(100)-oriented Ga<sub>2</sub>AlNP<sub>2</sub> surface (I-4m2, no. 119), film 3.6 angstroms in thickness; AM05 (remark: doubtful: it includes the strain energy of another functional's geometry); E<sub>surf</sub> 0.67 J m⁻²
Ba<sub>2</sub>VPO<sub>7</sub> (Cm, no. 8), Va<sub>O</sub> (q = 0) (site 1 of 5), 33-site supercell; DD-r2SCANH; computed largest eigenvalue gap in the neighborhood of the Fermi level 4.895 eV; computed gap between the highest occupied and lowest unoccupied levels 4.895 eV; total spin moment m<sub>s</sub> of the cell 2 Bohr magnetons; maximum local spin moment 1.318 Bohr magnetons
TaW<sub>3</sub>S<sub>7</sub>Te (P3m1, no. 156), S<sub>i</sub> (q = 0), 36-site supercell; rVV10 (remark: doubtful: the cells may differ in a second way, such as a distortion that only some of them made, so their differences needn't come from the stated change); near-Fermi-level density of states (DOS, window half-width ≈ 0.4 eV) 0.232 states/eV per atom
WNi<sub>3</sub>Pt<sub>3</sub>Cu<sub>5</sub> (Cm, no. 8); SevenNet-l3i5 (machine-learned potential); enthalpy of formation -0.13 eV atom⁻¹
copper(II) tetracyanoborate, v<sub>C</sub> (q = 0) (site 1 of 3) in a sheet, 19-site supercell; PBEsol (remark: doubtful); computed largest eigenvalue gap in the neighborhood of the Fermi level 1.474 eV
La5PSb4 (I4/mmm), (100) surface, 9.0 Å film; HSEsol (remark: doubtful: it includes the strain energy of another functional's geometry); E<sub>surf</sub> 1.03 J m⁻²
Hf<sub>3</sub>AlN<sub>2</sub> (P6<sub>3</sub>/mmc, no. 194); HSE06; near-Fermi-level density of states (DOS, window half-width ≈ 0.4 eV) 0.273 states/eV per atom
Sc6Sb5Se (C2/m), (010) surface, 6.1 Å film; r²SCAN; E<sub>surf</sub> 1.17 J m⁻²